Compound; System; Method; Remark; Result
OH/H-terminated Ge(100)-(2×1) (one of each per dimer, all OH on one side of the row); etch step (*Ge)2(*GeH)Ge(OH) + HCl(g) → (*Ge)2GeCl(OH) + *GeH2 (HCl breaking the Ge-Ge dimer bond), reacting Ge with initial Ge–O 1.80 Å and Ge–Ge 2.44, 2.45, 2.51 Å, 2.51 Å bond cleaved, 1.28 nm² supercell; RPBE//r²SCAN+rVV10; "not checked against measurements; a proton is already shared or passed in the adsorbed state"; adsorption energy E_ads before reaction (negative = exothermic) -0.14 eV
α-cristobalite SiO2(101) with 4.9 NH2 per nm²; reaction N-H* + MgCp2 → N-Mg(C5H5)* + CpH (first ligand exchange), 1.63 nm² cell; rev-vdW-DF2//r²SCAN+rVV10; "not checked against measurements; a ligand has slipped in that state; the surface is metastable, as it has a lower form"; adsorption energy E_ads of the reactant (negative = exothermic) -0.92 eV
I-terminated Si(100)-(2×1) (one I per dimer atom); etch step (*Si)2(*SiI)SiI + MeOH(g) → (*Si)2(*SiI)Si(OCH3) + HI(g) (MeOH replacing I), 1.18 nm² slab model; HSE06-D3(BJ)//r²SCAN+rVV10 with a ωB97M-V cluster correction; "not checked against measurements; includes the strain of a crowded layer"; "adsorption energy E_ads before reaction (negative = exothermic) -0.23 eV; relative energy of the separated products (separated reactants = 0) 0.16 eV"
chlorinated monoclinic HfO2(-111), with 9.2 Cl per nm²; ligand transfer Cl* + Htfac → tfac* + HCl (tfac = trifluoroacetylacetonate), which hands tfac to a top Hf atom (originally bonded to 4 O and 3 Cl), 1.31 nm² cell; RPBE//r²SCAN+rVV10; "not checked against measurements; includes the strain of a crowded layer"; E_ads before reaction (negative = bound) 0.28 eV